Al₂I₆Sn [R3, No. 146], constrained to the Ga₂SnI₆ lattice
functional: r2SCAN+D3(BJ)
calculated Eg: 2.3 eV

La2PbI2 [R-3m], +0.5% biaxial strain in the (001) plane
functional: M05-2X
calculated Eg: 2.8 eV

Bi₃SeTe₅Tl₃ [Cm, No. 8]
functional: HISS
calculated Eg: 1.0 eV

Ca₂InPt₂ [Immm, No. 71]
functional: HISS+SOC
calculated Eg: 0.0 eV

NbO₅V [Cc, No. 9], +1% axial strain in the [010] direction
functional: DFT-PBEsol
calculated Eg: 2.0 eV

Cd₂Mg₃Se₆Zn [P4̄m2, No. 115]
functional: BEEF-vdW
calculated Eg: 1.5 eV

Ti5Co2 [C2/c], at 5 GPa
functional: DFT-HSE06
calculated Eg: 0.0 eV

C₂₆H₁₈N₄Ni [Cmc2₁, No. 36], 3 GPa
functional: DFT-HSE06
calculated Eg: 2.0 eV

B5P2Bi2Sb [R3m], -3.6% biaxial strain in the (11-20) plane
functional: HISS+SOC
calculated Eg: 0.2 eV

Co₂Si₂Zr [I4/mmm, No. 139], -2% axial strain in the [100] direction
functional: HSE12s
calculated Eg: 0.0 eV

AgLi2IrH6 [P-3m1], -1% biaxial strain in the (0001) plane
functional: DFT-r2SCAN
calculated Eg: 2.2 eV

As₂CdSn [Ama2, No. 40], +0.75% equibiaxial strain in (001)
functional: DFT-PBEsol
calculated Eg: 0.0 eV
experiment: unstrained As2CdSn (chalcopyrite, I-42d): band gap = 0.26 eV (298 K)